RaHf4S8 (space group R3m) by r2SCAN => E_form -1.92 eV per atom
La2(SO4)3 (lanthanum(III) sulfate) (space group C2/c) by r2SCAN => E_form -2.34 eV per atom [experiment: formation enthalpy -939.8 kcal/mol (298 K, solution calorimetry)]
α-ditantalum carbide by r2SCAN+rVV10 => E_form -0.71 eV per atom [experiment: formation enthalpy -210 kJ/mol (298.15 K)]
LiHgGaF6 (space group P-31c) by r2SCAN => E_form -2.51 eV per atom
K2NiAs2 (space group Cmcm) by r2SCAN+rVV10 => E_form -0.53 eV per atom
Cs2Si2Te5 (space group C2/c) by r2SCAN+rVV10 => E_form -0.62 eV per atom
Na2InSn (space group P-6m2) by r2SCAN+rVV10 => E_form -0.18 eV per atom
CaNi2Si (space group Cmcm) by r2SCAN => E_form -0.51 eV per atom
Cs2AgGeBr4Cl2 (space group I4/mmm) by r2SCAN+rVV10 => E_form -1.32 eV per atom
Li2CaTa2O7 (space group I4/mmm) by r2SCAN => E_form -3.02 eV per atom
LiRhBeGe (space group F-43m) by r2SCAN => E_form -0.39 eV per atom
NaAlSe2 (space group Fdd2) by r2SCAN+rVV10 => E_form -1.21 eV per atom